compound & space group & case & method & remark & result \\
\hline
zinc-blende InP & F-43m & C on P's site next to P on In's site, charge -1, atom: P with 1 C at 1.73 Å, part of the defect & r2SCAN & - & Bader charge of P (ground state) 0.88 e; change in the Bader charge of P (from the perfect crystal) 1.70 e \\
amorphous InGaO_x (In/Ga = 1/2) & - & In atom (bonded to 6 O; 2.15 Å from the defect) at an O vacancy (charge +2; the missing O was bonded to 1 In and 2 Ga; nearest metals Ga at 2.1 Å, In at 2.1 Å, Ga at 2.2 Å, Ga at 2.6 Å and Ga at 3.4 Å) & r2SCAN & such values missed their lab check, which had only other elements; a learned potential made the glass & quadrupole coupling C_Q of ¹¹⁵In -118 MHz; field-gradient asymmetry η 0.74 \\